Computed values

Crystal; Space group; Case; Method; Remark; Result
interstitial O in amorphous In-Ga-Zn oxide (In:Ga:Zn = 2:1:2); -; at a site where it rests at charge 0 as a peroxide ion, with O bonded to Ga at 1.88 Å, In at 2.24 Å, and O bonded to In at 2.19 Å, In at 2.24 Å, Fermi level at the conduction band minimum, against ½O2; HSE06 (relaxed in HSE06); "a learned potential made the glass; not checked against measurements, and a related check on crystals missed; one site in one model; includes a lasting rearrangement of the glass; a lower form of another sort isn't counted"; formation energy in charge state -1 0.60 eV
oxygen at an interstitial site near the junction of orthorhombic-phase Hf₀.₅Zr₀.₅O₂(100) and amorphous SiO₂; -; 3.0 Å into the orthorhombic Hf0.5Zr0.5O2 from interface 2, bonded to 1 Hf + 2 Zr at charge +1, bonded to 1 Hf + 2 Zr at charge -2; hybrid DFT (HSE06); "one site in one model; the defect moves or rebonds away from this site; its depth differs with its charge"; "M_tot (spin) for charge state -2 0.00 Bohr magnetons; closest-neighbor bond length of the O atom, to Zr, charge state -2 1.990 Å; IAO atomic charge of O for the defect in charge state -2 -0.78 e"
bond cleavage in (CH₃)₂NNH₂* yielding CH₃N(CH₂)NH₂* and H* on the (111) facet of Ir after preadsorption of 1.9 C5H4Et per nm²; -; surface cell area 1.61 nm²; harmonic transition-state theory on rev-vdW-DF2; "this method missed its lab check on clean surfaces' barriers; may be too fast, as any rise to the separated fragments isn't counted"; "log10 kf(200 °C) in s⁻¹ 6.2; log10 kf(300 °C) in s⁻¹ 7.3; log10 kf(400 °C) in s⁻¹ 8.1"
solid Mg2(C9H20NSi)4 (C9H20NSi has SMILES C[Si](C)(C)[N-]C1CCCCC1); -; 1 formula unit per primitive cell of the P1̄ molecular crystal; rev-vdW-DF2; "this method missed its lab check on differences between like compounds; melting and decomposition are ignored; this method overstates metal-organics' vapor pressures, on average over tenfold; a very soft mode may overstate the entropy and pressure; this functional's sublimation energies depend on the pseudopotentials"; "decimal logarithm of the saturated vapour pressure in Pa at 25 °C -13.5; decimal logarithm of the saturated vapour pressure in Pa at 225 °C 0.5; decimal logarithm of the saturated vapour pressure in Pa at 275 °C 2.4; decimal logarithm of the saturated vapour pressure in Pa at 325 °C 4.0; sublimation temperature T_sub at a vapour pressure of 1 mmHg 540 K"
vacuum-separated ZrO₂ (111) slab containing 6 cation planes and constructed from the non-centrosymmetric orthorhombic structure (space group Pca2_1); -; polar axis c, with 1 × (OH⁻ added on the positive face and H⁺ added on the negative face), doped with 1 Al for Zr and 1 interstitial H per 46 Å² cell, dopants in the outermost cation layer at the polarization's positive face; r2SCAN+rVV10; "not checked against measurements; sensitive to the arrangement of H; the k-mesh can miss a band edge"; "ionization potential of the positively poled surface 7.02 eV; IP on the negative side of the polarization 6.31 eV; electron affinity of the positive polar surface 2.76 eV; electron affinity χ of the negatively poled surface 2.04 eV; computed E_gap (counting any surface states) 4.27 eV"
phosphosilicate glass with one P to eight Si (modelled as Si32P4O74); -; reaction Si-O + CH3OH → Si-OCH3 + H-O of one molecule with one Si-O bond, at one 1.61 Å bond picked as typical, with the attacked Si bonded to 4 O, and the leaving O to 2 Si at an angle of 162° to the bond, with the molecule beside it, before it reacts; r2SCAN+rVV10; the glass is a bond-switching model; "net Bader charge of the silicon atom under attack 3.28 e; Bader charge on the leaving O atom -1.64 e; Bader charge q of the O from the incoming molecule -1.18 e; Bader charge q(H) of the transferred atom 0.62 e"
α-cristobalite SiO₂(101) surface with 4.9 single silanol groups per nm²; -; "band of the C-C stretch of CH3 bonded to C (mixed with the rock of CH3 bonded to C; skeletal bend at C bonded to three C and O; the higher in wavenumber of 2 such; 2 modes per cell) at the reacting site after the step O-HfCl3* + tBuOH → O-HfCl2(OtBu)* + HCl (earlier: HfCl4 binds at O-H and loses Cl as HCl), cell area 1.6 nm²"; DFT-PBEsol; the product may have lower forms; mean internuclear distance r of the bonds taking part in the stretch 1.521 Å
Fe monomer at an A step (square microfacet) on Au(111); -; -; transition-state theory on PBEsol with r2SCAN+rVV10's prefactor; "the same calculation in r2SCAN+rVV10 missed its lab check on barriers; the adatom is metastable, as it's lower once it enters or rearranges the surface; only a scale, as the barrier is under 3 kT"; "terrace diffusion hop rate per path at 250 °C 2.1e+11 s⁻¹; terrace diffusion hop rate per path at 400 °C 3.5e+11 s⁻¹"
the first transition state in the aqueous cleavage of the Si-Si bond of SiF3-SiF3 (a cluster model of silicon) by water; -; "3 further explicit waters, in pure water, associative path; at this point: 2 Si-O bonds form"; ωB97M-V/SMD//B3LYP-D4; -; "Wiberg bond order (WBO) of the silicon–silicon bond to the leaving group 0.84; IAO charge on the central Si atom 1.61 e; IAO atomic charge on the departing Si atom 1.62 e"
Si_2O≡Si• dangling bond with added SH, near the HfO₂/Si(001) interface; -; interface 2 (lower Si(001) face in contact with HfO₂), 0.6 Å into the Si; HISS; "one site in one model; the site was built around H, so may be tight; a lower structure may be missing; the passivant also bonds to other atoms; not checked against measurements"; "SH binding energy (positive = bound) vs. the free radical, charge state 0 before and after 3.32 eV; Eb(SH) relative to the isolated SH radical, Eb > 0 if bound, EF = EV of Si 2.85 eV; Eb relative to an isolated SH radical (positive if bound), EF at midgap of Si 3.32 eV; ΔEb (positive if bound) vs. free •SH, EF = Ec of Si 3.25 eV"
cubic CoSi₂; Fm3̄m; one extra Ag atom, in a Co site, the original Co pushed off it; DFT (r2SCAN); not checked against measurements; "relative formation energy of Ag (most stable site = 0) under extreme Co-rich conditions, at which a native defect forms at no energy cost 0.13 eV; relative formation energy of Ag (most stable site = 0) under extreme Si-rich conditions, at which a native defect forms at no energy cost 1.07 eV; formation energy relative to the most stable Ag site, at the midpoint of the chemical potential range 0.60 eV"
reaction Ni(CH2CHCH2)(Cp)* → Ni(Cp)* + CH2CHCH2* on Ni/Si-terminated NiSi(111) precovered with 5.2 Cl per nm²; -; surface cell area 1.16 nm²; harmonic transition-state theory on optB88-vdW//rev-vdW-DF2; "the same calculation in rev-vdW-DF2 missed its lab check on clean surfaces' barriers; the layer rearranges into a higher form than its reference, and a lower one may exist; the search may have missed a lower arrangement of the layer; may be too fast, as any rise to the separated fragments isn't counted"; "log10 kf(200 °C) in s⁻¹ 2.2; log10 kf(300 °C) in s⁻¹ 3.9; log10 kf(400 °C) in s⁻¹ 5.0; common logarithm of the reaction probability per surface collision from the gas phase at 300 °C, layer blocking not included -6.0"
a-In-Ga-O (cation ratio In:Ga = 2:1); -; "O atom (neighbours Ga at 1.96 Å (which has 5 O), In at 2.08 Å (6 O), In at 2.08 Å (5 O); 2.61 Å from the defect) at an O vacancy holding one H (charge +1; as H on metal; the missing O was bonded to 4 In; nearest metals In at 2.2 Å, In at 2.2 Å, In at 2.4 Å, In at 2.6 Å and In at 3.6 Å)"; HSE06 on r2SCAN geometries; "such values missed their lab check; a learned potential made the glass"; "¹⁷O quadrupole coupling C_Q (eQV_zz/h) 5.32 MHz; asymmetry parameter of the nuclear quadrupole interaction 0.09"
amorphous In-Ga oxide (In:Ga = 1:2); -; Ga atom (bonded to 4 O at 1.82 to 1.88 Å), defect-free, quenched sample 3; r2SCAN with semicore states; "such values missed their lab check; a learned potential made the glass"; gallium-71 quadrupolar coupling C_Q -20.6 MHz
amorphous oxide with a metal composition of In:Ga:Zn = 5:1:6; -; "Zn atom (bonded to 4 O; 2.04 Å from the defect) at an O vacancy (charge 0; the missing O was bonded to 2 In and 2 Zn; nearest metals In at 1.8 Å, In at 1.9 Å, Zn at 2.0 Å, Zn at 2.6 Å and Ga at 3.7 Å)"; DFT (r2SCAN); "such values missed their lab check; a learned potential made the glass"; "C_Q (e²qQ/h) of ⁶⁷Zn -23.6 MHz; asymmetry parameter of the nuclear quadrupole interaction 0.46"
amorphous InGaZnO4 (cooled at 3 K/ps); -; "In atom (bonded to 5 O; 2.47 Å from the defect) at an O vacancy (charge +2; the missing O was bonded to 2 In and 1 Ga; nearest metals Ga at 2.3 Å, In at 2.5 Å, Zn at 2.6 Å, In at 2.9 Å and Zn at 3.2 Å)"; DFT (r2SCAN); "such values missed their lab check, which had only other elements; a learned potential made the glass; includes a lasting rearrangement of the glass"; "¹¹⁵In nuclear quadrupole coupling constant (C_Q) 159 MHz; asymmetry parameter of the nuclear quadrupole interaction 0.81"
β-Si₃N₄(0001) functionalized with 6.0 NH₂ and 6.0 NH per square nanometer; -; "reaction Ta-N-H* + Ti(NMe2)4 → Ta-N-Ti(NMe2)3* + HNMe2 (next cycle's ligand exchange; following N-H* + TaCl5 → N-TaCl4* + HCl and then N-TaCl4* + NH3 → N-TaCl3(NH2)* + HCl and then N-TaCl3(NH2)* + NH3 → N-TaCl2(NH2)2* + HCl and then N-TaCl2(NH2)2* + NH3 → N-TaCl(NH2)3* + HCl and then N-TaCl(NH2)3* + NH3 → N-Ta(NH2)4* + HCl; the grafted Ta is bonded to one NH of the surface), 1.50 nm² supercell"; RPBE//r2SCAN+rVV10; not checked against measurements; "adsorption energy E_ads of the reactant (negative = exothermic) 0.54 eV; reaction energy ΔE at the best site sampled, with reactants and products at infinite separation 0.30 eV"
gaseous GeMeCl; -; name: chloro(methyl)germanium; G0W0@ωB97X-D3(BJ)//ωB97X-D3(BJ); -; "ionisation energy of occupied level 1, counted from the highest, degenerate levels grouped 9.2 eV; ionisation energy of occupied level 2, counted from the highest, degenerate levels grouped 11.6 eV; ionisation energy of occupied level 3, counted from the highest, degenerate levels grouped 12.3 eV; ionisation energy of occupied level 4, counted from the highest, degenerate levels grouped 14.6 eV; ionisation energy of occupied level 5, counted from the highest, degenerate levels grouped 16.5 eV"
Si–Si bond cleavage in the silicon cluster model SiH₂(OH)-SiH₃ by HF₂⁻ in the presence of NH₄⁺ in aqueous solution; -; microsolvated by 3 additional H2O, c(preassociated etchant) = 1 mol/L, competing associative path, not the lowest path found; PBE0-D3(BJ)/SMD//B3LYP-D4; this method missed its lab check; activation free energy at 25 °C (largest rise from the reactants or any earlier minimum) 83.4 kJ/mol
hydroxylated monoclinic HfO2(-111), with 2.3 terminal OH and 2.3 bridging OH per nm²; -; "gain peak (mostly the O-H stretch of hydrogen-bonded OH bonded to two Hf; the higher in wavenumber of 2 such) in the infrared difference spectrum (after less before, reacting groups only, field normal to the surface, 20 cm-1 line width) of the step O-H* + Si2Cl6 → O-Si(SiCl3)Cl2* + HCl (SiCl3 = trichlorosilyl), 1.3 nm² cell"; r2SCAN+rVV10; "such values missed their lab check in r2SCAN+rVV10; the product may have lower forms"; harmonic frequency ω 3480 cm-1
GaAl3P4; P-43m; Rh on Al's site, an ordered alloy; DD-RSH-CAM; -; "shortest Rh–P bond length, q = +2 2.26 Å; Rh dopant offset from the lattice site at q = +2 0.01 Å; shortest Rh–P bond length, q = +1 2.28 Å; Rh dopant offset from the lattice site at q = +1 0.07 Å; shortest Rh–P bond length, q = 0 2.32 Å; Rh dopant offset from the lattice site at q = 0 0.00 Å"
reaction Al(C2H5)2(Cp)* → Al(C2H5)2* + (Cp)* on Al-terminated RuAl(100); -; -; harmonic transition-state theory on RPBE//rev-vdW-DF2; an adsorbate's ring lies on the surface, and has nearly left its metal; "log10 kf(200 °C) in s⁻¹ 9.2; log10 kf(300 °C) in s⁻¹ 9.9; log10 kf(400 °C) in s⁻¹ 10.5"
clean α-Al₂O₃(0001); -; reaction Al(SCH3)2* + CH3SH(g) → Al(SCH3)3* + H* (on O) at a top Al atom (originally bonded to 3 O), 1.37 nm² surface cell; r2SCAN+rVV10; not checked against measurements; energy of reaction for ligand uptake -2.64 eV
single H₂ molecule on free-standing pristine H-phase MoS₂ monolayer; -; -; HSE06-D3(BJ) on r2SCAN+rVV10 geometries; "r2SCAN+rVV10 missed its lab check on the few such cases measured; assumes that the spin changes freely; the gas bonds to the opening on its way, and may stay there; the molecule splits and forms again on the way; partly strain, at r2SCAN+rVV10's lattice constant"; ΔE‡ for passage through the sheet from the physisorption well 4.13 eV
(0001) surface of ruthenium carrying 1.0 I per nm² on the terrace; -; etch step *RuI + *I → RuI2(g) (the Ru is an adatom, and takes I from the terrace), 1.01 nm² surface cell; r2SCAN+rVV10; "the initial surface has a lower form; the open-shell product is less sure"; zero-point contribution to ΔE_rxn to the separated products -0.04 eV
shorted metal-ferroelectric-metal structure of Pca2_1 HfO₂(001) with W(110) as top and bottom electrodes; -; 8 cation planes thick, bcc W strained to fit the film, abrupt single-domain model, polarization counted from cubic fluorite, with 1/2 O removed and 1/2 N added for each outermost cation at its top interface, polarized away from the top interface; PBEsol on r2SCAN+rVV10 geometries; not checked against measurements; change in the top electron barrier on going from the stoichiometric to the off-stoichiometric interface -0.08 eV
the aqueous cleavage of the Si-Si bond of SiHF-Si on an edge of a ten-atom cage cut from silicon and capped with H, as on a (100) face (a cluster model of silicon) by OH⁻ with N(CH3)4⁺; -; 3 further explicit waters, etchant at 1 mol/L, its parts already together, associative path; LC-ωPBE-D3(BJ)/SMD//B3LYP-D4; "this method missed its lab check; rough, as its top isn't a saddle"; "activation free energy at 25 °C (largest rise from the reactants or any earlier minimum) 27.7 kJ/mol; common logarithm of the transition-state theory (TST) rate per bond per second with 1 molar pre-associated etchant at 25 °C 7.9"
vapor-phase ligand metathesis of WOF₄ with AlI₃ giving WOF₃I and AlFI₂; -; -; r2SCAN-D4//ωB97X-D3(BJ); not checked against measurements; molar reaction enthalpy ΔrH at T = 298 K 4.7 kJ/mol
bare Si(001) slab with the (2×1) reconstruction; -; band of the rock of AsH2 bonded to Si (one mode per cell) at the reacting site after the step AsH3(g) → AsH2* + H* (at the two atoms of one dimer (bare Si and bare Sn)), cell area 2.4 nm²; r2SCAN+rVV10; the product may have lower forms; "harmonic frequency ω 632 cm-1; harmonic frequency of the deuterated isotopologue (D replacing H) 464 cm-1"
Ta(CH₃)(OH)₂Cl₂ + H₂O → Ta(OH)₃Cl₂ + CH₄ (gas-phase protonolysis); -; -; r2SCAN-D4//ωB97X-D3(BJ); the same calculation in ωB97M-V missed its lab check on activation energies; H(TS) − H(separated reactants) at 298 K on the singlet (S = 0) surface 2.9 kJ/mol
single Y impurity atom in glassy SiO₂ with 1 OH group to 6 Si; -; energetically preferred site of each cell, arithmetic mean over cells; HSE06 on r2SCAN geometries; "not checked against measurements; the glass is a bond-switching model"; "transition level ε(3+/+) measured from the VBM 2.58 eV; transition level ε(+/0) measured from the VBM 6.26 eV"
stibnite Sb₂S₃; Pnma; H replacing S (H_S), Wyckoff 4c, CN = 3 (Sb), d_avg = 2.75 Å; hybrid DFT (HSE06); -; "shortest H–Sb bond length, q = +1 1.73 Å; H dopant offset from the lattice site at q = +1 0.83 Å; shortest H–Sb bond length, q = -1 1.74 Å; H dopant offset from the lattice site at q = -1 1.18 Å"